Calculated properties

Task: estimate the r2SCAN meta-GGA result for tetragonal Co4AgGa5 [P4/mmm].
Answer: colour CIELAB (L*) 74, colour CIELAB (a*) 2, colour CIELAB (b*) 5 and colour CIELAB (C*) 5

Q: What does r2SCAN meta-GGA give for tetragonal BaCu4Se4 [I4/m]?
A: The colour CIELAB (L*) is 52, the colour CIELAB (a*) is -6, the colour CIELAB (b*) is -8 and the colour CIELAB (C*) is 10.

Task: estimate the r2SCAN meta-GGA result for tetragonal HfNi5Si [P4/mmm].
Answer: colour CIELAB (L*) 83, colour CIELAB (a*) -2, colour CIELAB (b*) 6 and colour CIELAB (C*) 6

Q: What does r2SCAN meta-GGA give for tetragonal Ca2Ru2SnSi [P4mm]?
A: The colour CIELAB (L*) is 72, the colour CIELAB (a*) is 2, the colour CIELAB (b*) is 6 and the colour CIELAB (C*) is 6.

Q: What does r2SCAN meta-GGA give for orthorhombic Cu2PtSn [Pmmn]?
A: The colour CIELAB (L*) is 77, the colour CIELAB (a*) is 5, the colour CIELAB (b*) is 1 and the colour CIELAB (C*) is 5.

Task: estimate the r2SCAN meta-GGA result for hexagonal SrPd6SiAs3 [P-6m2].
Answer: colour CIELAB (L*) 77, colour CIELAB (a*) 1, colour CIELAB (b*) 6 and colour CIELAB (C*) 6

Task: estimate the r2SCAN meta-GGA result for Ta3Cr8Ga [P3m1].
Answer: colour CIELAB (L*) 82, colour CIELAB (a*) -1, colour CIELAB (b*) -1 and colour CIELAB (C*) 1

Q: What does r2SCAN meta-GGA give for tetragonal La2Zn3Ga4Sn [P-4m2]?
A: The colour CIELAB (L*) is 82, the colour CIELAB (a*) is 2, the colour CIELAB (b*) is -1 and the colour CIELAB (C*) is 2.

Task: estimate the r2SCAN meta-GGA result for tetragonal Zr2CuAs3 [P-4m2].
Answer: colour CIELAB (L*) 74, colour CIELAB (a*) 1, colour CIELAB (b*) 10 and colour CIELAB (C*) 10

Q: What does r2SCAN meta-GGA give for tetragonal LaY2Ni [P4/mmm]?
A: The colour CIELAB (L*) is 82, the colour CIELAB (a*) is -3, the colour CIELAB (b*) is 5 and the colour CIELAB (C*) is 6.

Task: estimate the r2SCAN meta-GGA result for rhombohedral MgTiNi2Sn2 [R3m].
Answer: colour CIELAB (L*) 76, colour CIELAB (a*) 1, colour CIELAB (b*) -2 and colour CIELAB (C*) 2

Task: estimate the r2SCAN meta-GGA result for SrPd3Be2 [P6/mmm].
Answer: colour CIELAB (L*) 82, colour CIELAB (a*) -2, colour CIELAB (b*) 1 and colour CIELAB (C*) 2

Task: estimate the r2SCAN meta-GGA result for rhombohedral Rh4CuGe2 [R-3m].
Answer: colour CIELAB (L*) 78, colour CIELAB (a*) -4, colour CIELAB (b*) 8 and colour CIELAB (C*) 9

Task: estimate the r2SCAN meta-GGA result for orthorhombic La3Ru2Pd2Ge4 [Immm].
Answer: colour CIELAB (L*) 72, colour CIELAB (a*) -3, colour CIELAB (b*) 3 and colour CIELAB (C*) 4

Task: estimate the r2SCAN meta-GGA result for tetragonal Li2YScAg2In2 [P-4m2].
Answer: colour CIELAB (L*) 74, colour CIELAB (a*) 2, colour CIELAB (b*) 1 and colour CIELAB (C*) 3

Task: estimate the r2SCAN meta-GGA result for monoclinic BaIn2Sn8 [C2/m].
Answer: colour CIELAB (L*) 88, colour CIELAB (a*) -1, colour CIELAB (b*) 0.00 and colour CIELAB (C*) 1

Q: What does r2SCAN meta-GGA give for monoclinic Mg2Cu3Ga2 [C2/m]?
A: The colour CIELAB (L*) is 87, the colour CIELAB (a*) is -3, the colour CIELAB (b*) is 5 and the colour CIELAB (C*) is 5.

Task: estimate the r2SCAN meta-GGA result for Sc5Cu2Bi [I4/mcm].
Answer: colour CIELAB (L*) 70, colour CIELAB (a*) 5, colour CIELAB (b*) 6 and colour CIELAB (C*) 8

Q: What does r2SCAN meta-GGA give for orthorhombic LaMg2Al [Cmcm]?
A: The colour CIELAB (L*) is 84, the colour CIELAB (a*) is 0.00, the colour CIELAB (b*) is -1 and the colour CIELAB (C*) is 1.

Task: estimate the r2SCAN meta-GGA result for tetragonal SrPd12 [I4/mmm].
Answer: colour CIELAB (L*) 82, colour CIELAB (a*) -1, colour CIELAB (b*) 2 and colour CIELAB (C*) 2

Q: What does r2SCAN meta-GGA give for PtCu6Ag [P4/mmm]?
A: The colour CIELAB (L*) is 85, the colour CIELAB (a*) is 1, the colour CIELAB (b*) is 8 and the colour CIELAB (C*) is 8.

Q: What does r2SCAN meta-GGA give for orthorhombic Y2MgGa3 [Fmmm]?
A: The colour CIELAB (L*) is 78, the colour CIELAB (a*) is 0.00, the colour CIELAB (b*) is -1 and the colour CIELAB (C*) is 1.

Task: estimate the r2SCAN meta-GGA result for orthorhombic Mg5HfPt6 [Cmmm].
Answer: colour CIELAB (L*) 82, colour CIELAB (a*) 2, colour CIELAB (b*) 4 and colour CIELAB (C*) 5

Q: What does r2SCAN meta-GGA give for cubic RuPd7 [Fm-3m]?
A: The colour CIELAB (L*) is 88, the colour CIELAB (a*) is 1, the colour CIELAB (b*) is 3 and the colour CIELAB (C*) is 3.